{"formula": "MgAg4Sn", "sg": "Cmmm", "xc": "r2SCAN", "Re ε_r at 633 nm wavelength": -12, "imaginary part of the dielectric function at 633 nm": 19}